Within SCAN, KBa3Ti4H4O8 [P4/mmm] is found to have a volume of 12.6 Å³ per atom.
Within r2SCAN with independent particles and HSE06's gap, at 589 nm, ThSiO4 [I41/a] (gap: HSE06, wavelength: 589, thickness: 500) is found to have a refractive index at 589 nm, if that lies below the direct gap of 1.90 and a birefringence at 589 nm, if that lies below the direct gap of 0.017.
Within r2SCAN+rVV10, K2AgGaAs2 [Ibam] is found to have a density of 4.50 g/cm³, an energy above competing phases of 33 meV/atom and a cohesive energy of 2.85 eV/atom.
Within anisotropic Eliashberg theory in r2SCAN, W5Re3 [P-4m2] is found to have a superconducting temperature by anisotropic Eliashberg theory in r2SCAN of 13.5 K.
W5Al3 [P-4m2] was studied in r2SCAN, where its net moment equals 0.00 μB per atom.
Within r2SCAN+rVV10, Ga2GeTe4 [I4] is found to have a computed Kane energy of the transition across the least direct gap of 0.00 eV.
ordered K0.5Li5.5BP3O8 [Imm2] was studied in r2SCAN+rVV10, where its density equals 2.26 g/cm³, its energy above competing phases equals 110 meV/atom and its cohesive energy equals 4.98 eV/atom.
Within r2SCAN, V6PtZn [Pm-3] is found to have a density of 8.63 g/cm³, an energy above competing phases of 31 meV/atom, a cohesive energy of 4.67 eV/atom and a states at Fermi level of 0.95 per eV per atom.
Within r2SCAN+rVV10, Os4Te3Se5 [R3] is found to have a shear modulus of 108 GPa and a Young's modulus of 264 GPa.
dimorphite (tetraarsenic trisulfide) [Pnma] (temperature: 600, bands: hse06, doping: 21) was studied in r2SCAN's bands fitted to HSE06's (with spin-orbit coupling), where its band gap of the bands used, in HSE06 with spin-orbit coupling, negative for an overlap equals 2.70 eV.
Rb6MgTl6Sn6 [R-3] was studied in r2SCAN, where its computed band gap equals 0.62 eV.
ScCo2B2 [Fddd] was studied in r2SCAN, where its computed band gap equals 0.00 eV.
Ca2Mg2Cu3Zn12 [R-3m] was studied in r2SCAN, where its energy of formation equals -0.22 eV per atom.
GdYH2O2 [P-4m2] was studied in r2SCAN, where its net moment equals 0.00 μB per atom.
cubic perovskite caesium cadmium bromide [Pm-3m] was studied in r2SCAN+rVV10, where its density equals 4.86 g/cm³, its energy above competing phases equals 18 meV/atom and its cohesive energy equals 2.79 eV/atom. Measurements on CsCdBr3 (hexagonal, P63/mmc) find a density of 4.77 g/cm³.
Within r2SCAN, CaYAlSi2 [Pnma] is found to have a resistivity at 300 K of 29.1 μΩ cm.
Within r2SCAN+D4, PtSeS [R3m] is found to have a density of 7.96 g/cm³ and an energy above competing phases of 20 meV/atom.
Within r2SCAN, CoSc(BO3)2 [R-3] (temperature: 300) is found to have a lattice thermal conductivity along c at 300 K by the Boltzmann equation in r2SCAN of 20.47 W/(m K) and a ratio of the lattice thermal conductivity to the linear expansion at 300 K in r2SCAN of 5.44 MW/m.
Within r2SCAN, monoclinic V6C5 [C2/m] is found to have a net moment of 0.00 μB per atom.
Ag7HgZrTa7O24 [R3] was studied in DD-r2SCANH with spin-orbit coupling, where its computed band gap equals 3.61 eV.
Within HSE06, Ga3Al6Sb5As4 [C2] is found to have a computed band gap of 1.73 eV.
Within a learned potential, quasi-harmonic to first order, on a structure that the potential relaxed and DFT didn't, Li3MgNiO2F3 [I4mm] is found to have a mean linear thermal expansion at 300 K by a learned potential of 19.6 10⁻⁶/K, a mean Grüneisen parameter at 300 K by a learned potential of 1.68, a thermal pressure coefficient at 300 K by a learned potential of 6.44 MPa/K, a thermal expansion along a at 300 K by a learned potential of 18.4 10⁻⁶/K, a thermal expansion along b at 300 K by a learned potential of 18.4 10⁻⁶/K and a thermal expansion along c at 300 K by a learned potential of 22.0 10⁻⁶/K.
Within Boltzmann equation in r2SCAN, K6Cd3V4S16 [I-43d] (temperature: 300) is found to have a mean lattice thermal conductivity at 300 K by the Boltzmann equation in r2SCAN of 0.48 W/(m K), a lattice thermal conductivity in its worst direction at 300 K by the Boltzmann equation in r2SCAN of 0.48 W/(m K), a ratio of the best direction's lattice thermal conductivity to the worst's at 300 K by the Boltzmann equation in r2SCAN of 1.00, a mean width of the phonons, as a share of their frequency, in r2SCAN at 300 K of 6.8 % and a share of the lattice thermal conductivity that is tunnelling between modes in r2SCAN at 300 K of 47 %.
CdGaAsS [R3m] (donors: 5, acceptors: 5, bias: 0.3) was studied in HSE06 with spin-orbit coupling, where its computed excess of its least direct gap over that gap equals 0.00 eV and its density-of-states mass of the n side's electrons equals 0.12 mₑ.
ordered Cs1.5K0.5ReN3 [Aem2] was studied in r2SCAN, where its lattice thermal conductivity along a at 300 K by the Boltzmann equation in r2SCAN equals 0.52 W/(m K), its lattice thermal conductivity along b at 300 K by the Boltzmann equation in r2SCAN equals 1.73 W/(m K), its lattice thermal conductivity along c at 300 K by the Boltzmann equation in r2SCAN equals 0.55 W/(m K), its free path beyond which half of the heat is carried at 300 K by the Boltzmann equation in r2SCAN equals 6.6 nm, its mean lattice thermal conductivity with one isotope of each element at 300 K by the Boltzmann equation in r2SCAN equals 0.94 W/(m K) and its share of the heat-carrying phonons' scattering that is by four-phonon collisions at 300 K by the Boltzmann equation in r2SCAN equals 18.9 %.
Ba2CuWO6 [Cmc2_1] was studied in r2SCAN+U, where its shear modulus equals 53.6 GPa and its Young's modulus equals 137 GPa.
K3Ba4AgHf4Ta4O24 [P-43m] was studied in r2SCAN, where its density equals 7.90 g/cm³, its energy above competing phases equals 10 meV/atom and its cohesive energy equals 6.69 eV/atom.
Within r2SCAN+rVV10, CaPb4Se5 [I4/m] is found to have a bulk modulus of 54 GPa.
Within HSE06, Be3PdTe4 [P-4m2] (temperature: 300) is found to have a lattice thermal conductivity along c at 300 K by the Boltzmann equation in HSE06 of 7.67 W/(m K).
Within HSE06, VMoTe2Cl2 [P3m1] is found to have a computed least direct gap of 1.51 eV and a computed band gap with spin-orbit coupling of 1.37 eV.
Cu2Pd3O5 [Cccm] was studied in r2SCAN+U, where its energy of formation equals -0.75 eV per atom.
Within r2SCAN, Ba4Bi3SnO12 [R-3] is found to have an energy of formation of -2.09 eV per atom.